First-principles data

Calculations on a Mg_Si center in zinc blende SiC (in the q = -2 charge state) with PBEsol yield a distance from Mg to C (the 4 nearest C) of 2.07 Å and a stretching force constant between Mg and C (the 4 nearest C) of 7.5 eV/Å².